Computed values

| Crystal | Space group | System | Functional | Result |
|---|---|---|---|---|
| Nb2WMo2S10 | Cm | sheet, 2 layers | r2SCAN+D3(BJ)-ATM | vacuum work function 6.1 eV |
| (110)-oriented ordered HgSe$_{0.5}$Te$_{0.5}$ surface | I-42d | 6.7 Å thick film | DFT (PBEsol) | electron affinity (EA) 4.4 eV |